We ran PET-OMat-S (machine-learned potential) on Yb4SiSe3 in P2/c and found that its volume is 23.0 Å³ per atom.

When intermetallic CoCu4Al7 in No. 35 (at 8 GPa) is calculated with PBEsol, the density of states within about 0.4 eV of the Fermi level is 0.387 states/eV per atom.

We ran PBEsol on gold bismuth sulfide (AuBiS) in No. 1 (remark: doubtful: the cell's symmetry or starting geometry may have kept it from a lower structure) and found that its formation energy is 0.04 eV per atom.

When C8O4Se2 in No. 58 is calculated with r2SCAN+D3(BJ), the computed band gap is 1.44 eV.

When lithium beryllium silicide (Li2BeSi) in No. 216 is calculated with r2SCAN, the mean electron effective mass is 0.41 electron masses.

We ran r2SCAN on indium aluminum oxide (InAlO3) in No. 161 (-0.5% biaxial strain in the (0001) plane) and found that its volume is 10.1 Å³ per atom.

When hafnium titanium molybdenum carbide (HfTi3MoC5) in No. 160 is calculated with PET-OMat-S (machine-learned potential), the lowest optical phonon at the zone centre (negative if imaginary) is 90.32 cm⁻¹.

When intermetallic BaSr2Ca3 in No. 123 (-1% biaxial strain in the (100) plane) is calculated with PBEsol, the density of states within about 0.2 eV of the Fermi level is 1.437 states/eV per atom, the energy relative to the unstrained cell is -0.104 meV/atom and the mean in-plane stress, positive in tension is -0.025 GPa.

When BaAs3 in C2/m (+2% uniaxial strain along [001]) is calculated with r2SCAN, the density of states within about 0.2 eV of the Fermi level is 0.061 states/eV per atom, the energy relative to the unstrained cell is 1.553 meV/atom and the uniaxial stress, positive in tension is 0.922 GPa.

We ran PBEsol on L12 PtCo3 (-2.4% biaxial strain in the (110) plane) and found that its net magnetic moment is 1.34 μB per atom.

When MoSi7C8 in No. 156 is calculated with GFN1-xTB (tight binding), the density of states within about 0.4 eV of the Fermi level is 0.192 states/eV per atom.

When ZnSnAsP in No. 24 (+3.6% uniaxial strain along [100]) is calculated with M06-SX, the computed band gap is 1.15 eV.